When Ti_i in c-Si (defect charge +1, spin magnetic moment 3 μB) is calculated with DFT (PBEsol), the separation between the titanium atom and each of its 4 nearest silicon atoms is 2.47 angstrom, the Ti–Si stretching force constant for the 4 nearest Si neighbors is 5.7 eV/Å², the interatomic distance r between Ti and its 5th–10th closest Si atoms is 2.75 angstrom and the Ti–Si stretching force constant for the 5th to 10th nearest Si atoms is 2.4 eV/Å².